Compound; Space group; Case; Theory; Remark; Result
Ba2VO4; I4/mmm; -; r²SCAN+U; -; net magnetic moment 0.00 μB/atom
Zr2CSe MAX phase; -; (10-12) facet; DFT-PBEsol; -; work function 3.22 eV
Zr2CoNi6; C2/m; -; DFT-r2SCAN; -; "density 8.62 g/cm³; energy above competing phases 35 meV/atom; cohesive energy 5.25 eV/atom; states at Fermi level 0.82 per eV per atom"
Os5Pt; Cmmm; -; DFT-r2SCAN; -; volume 14.2 Å³/atom
Ba3Ho2O5Cl2; I4/mmm; -; DFT-r2SCAN; 4f levels left out; calculated band gap 4.18 eV
wurtzite-derived Zn2PN3; -; (310) facet, atoms: as cut; band alignment in G0W0 (on r²SCAN's bands); -; "ionisation energy by G0W0 7.36 eV; electron affinity by G0W0 2.89 eV"
In2TeO6; P321; -; DFT-r2SCAN; -; volume 12.4 Å³/atom
In4AsP3; I-42m; (102) surface; the study of adsorption in HSE06+D4 (starting from r²SCAN+rVV10's structures); -; "adsorption energy of O by HSE06+D4 1.00 eV; adsorption energy of S by HSE06+D4 0.13 eV; adsorption energy of O less that of S by HSE06+D4 0.875 eV"